{"formula": "reaction CH3NC(CH3)NC* + O* → CH2NC(CH3)NC* + OH* on the Ru(10-15) surface", "xc": "harmonic transition-state theory on RPBE//rev-vdW-DF2", "base-10 logarithm of the per-site forward rate constant in s⁻¹ at 200 °C and unit coverages": -3.7, "base-10 logarithm of the per-site forward rate constant in s⁻¹ at 300 °C and unit coverages": -0.8, "base-10 logarithm of the per-site forward rate constant in s⁻¹ at 400 °C and unit coverages": 1.2, "log10 of the reverse rate constant in s⁻¹ at 300 °C, per site at unit coverages": 0.7}
{"formula": "SiHOC(CH3)(CHC(CH3)(O))(a) → SiOC(CH3)(CHC(CH3)(O))(a) + H(a) on molybdenum(110)", "xc": "harmonic transition-state theory on RPBE//rev-vdW-DF2", "lg(k_fwd/s⁻¹) at 200 °C": 9.4, "lg(k_fwd/s⁻¹) at 300 °C": 10.0, "lg(k_fwd/s⁻¹) at 400 °C": 10.4, "log10 of the reverse rate constant in s⁻¹ at 300 °C, per site at unit coverages": 9.4}